Calculated properties

Nb4FeGa [P4/mcc] by r2SCAN+SOC => magnetic anisotropy constant -0.17 MJ/m³, magnetic anisotropy energy -0.11 meV per magnetic atom
PbCrTcO₆ [P312, no. 149] by r2SCAN shifted to the HSE06 gap => direct absorption at 589 nm 21 per μm
Mg₂Ir₅B₂As [P4/mbm, no. 127], negative charge carriers (e⁻) by r2SCAN+SOC (remark: The undoped crystal's own electrons and holes change the coefficient by 10 μV/K or more up to 10²¹ per cm³ at 300 K, up to 10²¹ at 600 K and up to 10²¹ at 900 K, and the second set's often at heavier doping and lower temperature too. Those values hang on the overlap, and on giving electrons and holes the same relaxation time. r2SCAN can close a real gap) => highest power factor over relaxation time (600 K) 0.63 ×10¹⁰ W/(m K² s), highest power factor over relaxation time (900 K) 0.65 ×10¹⁰ W/(m K² s)
Sr5Ta4O15 [P-3c1], electrons by r2SCAN+SOC => Seebeck coefficient at 900 K (doping 1e+18 per cm³) -727 μV/K, Seebeck coefficient at 900 K (doping 1e+19 per cm³) -529 μV/K, Seebeck coefficient at 900 K (doping 1e+20 per cm³) -335 μV/K, Seebeck coefficient at 900 K (doping 1e+21 per cm³) -169 μV/K
Ag₂CdO₄ [I4₁/a, no. 88] by GW (G0W0@r2SCAN) => calculated least direct gap 1.74 eV, quasiparticle weight at valence top 0.68, quasiparticle weight at conduction bottom 0.72, calculated band gap with spin-orbit coupling 1.72 eV, calculated least direct gap with spin-orbit coupling 1.74 eV
V₂CoPt [P4/mmm, no. 123] by DFT (r2SCAN) => field gradient Vzz (Pt) -1.17 ×10²¹ V/m², field gradient's asymmetry (Pt) 0.00
Hf₂ON₂ [P1, no. 1], Nb-on-Hf substitution, lattice site 1a (0.51 0.0 0.49), growth environment most favourable for its incorporation by r2SCAN with HSE06 band edges => formation energy with Fermi level at valence band top (charge +1) -1.45 eV, formation energy with Fermi level at valence band top (charge 0) 1.19 eV, formation energy with Fermi level at valence band top (charge -1) 3.96 eV
BaIrSb₂ [R3̄m, no. 166] by r2SCAN+rVV10 => field gradient Vzz (Ir) 6.67 ×10²¹ V/m², field gradient's asymmetry (Ir) 0.00
Cs₈Br₃Cl₄ [C2/m, no. 12] by r2SCAN+rVV10 => energy above hull 55 meV/atom, cohesive energy 3.08 eV/atom, density 3.37 g/cm³
AuGaAl [P4₂/mmc, no. 131] by DFT (r2SCAN) => field gradient Vzz (Au) -3.76 ×10²¹ V/m², field gradient's asymmetry (Au) 0.77, quadrupole coupling size (Au) 49.7 MHz, highest NQR line (Au) 27.2 MHz
Y2TiAl3 [R-3m] by r2SCAN+SOC => orbital moments (spins along c, Ti) -0.012 μB
Ba2SrAg [P4mm] by DFT (r2SCAN) => plasma frequency 2.31 eV, rms Fermi velocity 4.26 ×10⁵ m/s, resistivity times mean free path 40.9 ×10⁻¹⁶ Ω m², lowest plasma frequency 1.36 eV, highest plasma frequency 2.66 eV, resistivity times mean free path along best axis 30.9 ×10⁻¹⁶ Ω m²
LaMg₂PtSi [I4mm, no. 107] by DFT (r2SCAN) => field gradient Vzz (Pt) -23.8 ×10²¹ V/m², field gradient's asymmetry (Pt) 0.00
Fe2Zn [Cmcm] by r2SCAN+SOC => magnetic anisotropy constant 0.42 MJ/m³, magnetic anisotropy energy 0.047 meV per magnetic atom, magnetic anisotropy field 0.66 T, magnetic hardness parameter 0.46, bound on the energy product 482 kJ/m³
rhombohedral lanthanum aluminium oxide, N–vacancy defect pair (N(O)–V(Al)) by hybrid DFT (HSE06) (remark: shallow levels aren't counted) => lowest stable charge -4 e
BaZn₂(AsO₄)₂ [P2₁/c, no. 14], La-on-Ba substitution, optimal growth conditions for forming the defect by r2SCAN with HSE06 band edges => formation energy with Fermi level in mid gap 0.44 eV